Computed values

With RPBE, we obtain for Br at the Σ3 (111)[1-10] symmetric tilt grain boundary in fcc Cu (one solute atom per 0.66 nm²) (remark: only its sign in r2SCAN was checked against measurements) a free-surface minus interface segregation energy per solute atom (Rice-Wang, negative = embrittling), with the most stable site on either fracture surface of -3.72 eV.

Calculations on Ge at the coincidence interface of Rh(111) with Al-terminated α-Al2O3(0001) (one solute atom per 0.75 nm², matched at 3:1 surface cells, rotated by 30°, Al2O3 strained by -2.2% and -2.2%) with DFT-r2SCAN (remark: this method missed its lab check; an idealized interface, with no sites tried inside the Al2O3; the cell's two interfaces act on each other across the thin layer; the host has moments that may be an artifact) yield a Δ(2γ_int) per solute atom in the Rice-Wang model, solute on the Rh fracture surface (negative = embrittling) of -0.58 eV and a change in work of separation per area for cleavage that leaves the solute on rhodium of -0.12 J/m^2.

Calculations on interstitial C at the Σ3 (111)[1-10] symmetric tilt grain boundary in fluorite NiSi2 (one solute atom per 0.88 nm²) with RPBE (remark: not checked against measurements) yield a free-surface minus interface segregation energy per solute atom (Rice-Wang, negative = embrittling), with the most stable site on either fracture surface of 0.07 eV.

Calculations on Al at the coincidence boundary between Ru (0001) and 3C-SiC (111) terminated by Si (one solute atom per 0.76 nm², matched at 4:3 surface cells, rotated by 30°, SiC strained by 1.4% and 1.4%) with RPBE (remark: the same calculation in r2SCAN missed its lab check; an idealized interface, with no sites tried inside the SiC; a lower, rearranged form on a fracture surface isn't counted) yield a Δ(2γ_int) per solute atom in the Rice-Wang model, solute on the Ru fracture surface (negative = embrittling) of -0.36 eV.

Calculations on Pt at the Σ11 (113)[1-10] symmetric tilt grain boundary in fcc Ir (one solute atom per 0.86 nm²) with DFT-r2SCAN (remark: only its sign was checked against measurements) yield a free-surface minus interface segregation energy per solute atom (Rice-Wang, negative = embrittling), with the most stable site on either fracture surface of -0.59 eV and a change in work of separation per unit area (solute at its most stable site on either fracture surface) of -0.11 J/m^2.

Calculations on Mg replacing Al at the Σ5 (310) symmetric tilt boundary about [001] in the θ phase CuAl2 (one solute atom per 0.91 nm²) with DFT-PBEsol (remark: not checked against measurements) yield a change in ideal work of separation per segregant atom, Rice-Wang thermodynamic model, segregant remaining at its as-fractured site (negative if embrittling) of 0.06 eV.

Calculations on Cu substituting for Si at the coincidence interface of Si-terminated CoSi2(111) with Si-terminated 3C-SiC(111) (one solute atom per 1.10 nm², matched at 9:13 surface cells, rotated by 13.9°, SiC strained by 1.5% and 1.5%) with DFT-PBEsol (remark: the same calculation in r2SCAN missed its lab check; an idealized interface, with no sites tried inside the SiC) yield a ΔW_sep per solute atom (Rice-Wang), solute on the CoSi2 fracture surface, negative for embrittlement of 0.16 eV.

Calculations on W substituted at Al sites of the NiAl(110)/wurtzite AlN(000-1) coincidence interface, N-terminated on the AlN side (one solute atom per 0.93 nm², matched at 8:11 surface cells, rotated by 12.4°, AlN strained by 3.7% and -2.7%) with DFT-r2SCAN (remark: this method missed its lab check; an idealized interface, with no sites tried inside the AlN; the conductor would break within itself first) yield a ΔW_sep per solute atom (Rice-Wang), solute on the NiAl fracture surface, negative for embrittlement of 0.00 eV and a change in work of separation per unit area, solute on the NiAl fracture surface of 0.00 J/m^2.